At the WC level, CaCdZnNAs [P21/m] (remark: doubtful: it includes the strain energy of another functional's geometry) shows a formation energy per atom of -0.53 eV per atom.
At the HSE06 hybrid DFT level, the neutral V$_{\mathrm{Y}}$ defect in CaY$_2$Ag$_6$ [P6/mmm] (27-atom host supercell, chemical potentials taken from the elemental phases) (remark: doubtful: it includes the strain energy of another functional's geometry) shows an E$_f$ of 2.25 eV.
According to HLE16, the (010) surface of SrZnO2 [Pnma] (6.6 Å film) has a conduction band minimum below the vacuum level of 2.83 eV.
As measured, Al0.8Ga0.2Sb (alloy, F-43m) has a band gap of 1.49 eV (300 K, cast ingot, p-type 8.6e17 to 2.8e18 cm-3, optical). At the HSE06 hybrid DFT level, the (100) surface of GaAl4Sb5 [I-4m2] (6.5 Å film) shows a calculated minimum direct energy gap of 1.011 eV.
According to MACE-MPA-0 (machine-learned potential), the Ga$_{\mathrm{In}}$ defect in ZrRhNiIn [F$\bar{4}$3m] (1 in every 8 substituted) has a substitution energy E$_{sub}$ of -0.39 eV.
At the PET-OMat-S (machine-learned potential) level, Co$_7$Pt [Fm$\bar{3}$m] shows a Hill shear modulus of 94.13 GPa, a Hill Young's modulus E$_H$ of 239.1 GPa, a c$_{11}$ of 245.9 GPa, a c$_{12}$ of 136.9 GPa, a c$_{44}$ of 135.7 GPa and a frequency of the highest optical mode at Γ in the computed cell of 263.9 cm-1.
At the DFT (PBEsol) level, the (010) surface of Be$_2$Zn$_3$SSe$_4$ [Cm] (3.8-Å-thick slab) shows an E$_{surf}$ of 0.36 J m⁻².
At the r2SCAN meta-GGA level, the (100) surface of AgSbS$_2$ [Pnma] (9.3-Å-thick slab) shows a conduction band minimum below the vacuum level of 4.62 eV.